| crystal | symmetry | case | method | remark | a_iso(¹⁴N) [MHz] | b(¹⁴N) in A∥ = a + 2b [MHz] | ¹⁴N NQCC [MHz] | site spin magnetisation (Voronoi-cell integration) [electrons] |
|---|---|---|---|---|---|---|---|---|
| beta-Si3N4 | P63/m | Sb on Si's site, charge 0, spin 1/2, about Cs symmetry, nucleus: N with 2 Si at 1.67 to 1.70 Å and 1 Sb at 2.03 Å, 2.03 Å from the atom with the most spin, mean of 2 alike | DD-PBE0 on HSE06 geometries | this charge is never the stable one | 74.3 | 11.2 | -2.07 | 0.215 |